First-principles data

Compound; System; Theory; Mean length of its Al-O bonds to the surface before the kick [Å]; Al–F bond length to the surface before the recoil [Å]; net atomic charge from Bader analysis of the Al atom about to be kicked [e]; Mean Bader charge on the bonded F neighbors before the kick [e]; Mean Bader charge on the bonded O neighbors before the kick [e]
fluorinated α-Al2O3(0001) with 5.1 terminal F and 5.1 bridging F per nm²; recoil ejection of Al from the surface, Al kicked along the outward surface normal, bonded by 5 Al-O and 1 Al-F bonds, 3.24 Å beneath the topmost atom, 1.37 nm² supercell, T = 0 K; r2SCAN meta-GGA; 1.87; 1.90; 2.51; -0.92; -1.66